Calculated properties

Crystal & Symmetry & System & Method & Remark & Result \\
\hline
trigonal MgMo$_2$N$_2$S$_2$ & P$\bar{3}$m1 & - & MPB, on r²SCAN with the gap of HSE06 & - & minimum pitch between two waveguides at 1550 nm 1004 nm \\
Cu2InAlSe3S & P1 & (100) surface & r²SCAN & - & surface energy γ 0.44 J/m² \\
double perovskite Pr$_2$CoTiO$_6$ & - & - & r²SCAN+U & 4f moments left out & net spin moment 0.00 μB per atom \\
monoclinic NaHoF$_4$ (sodium holmium fluoride) & C2 & - & r²SCAN & - & calculated density 5.63 g/cc; ΔE vs. competing phases 37 meV/atom \\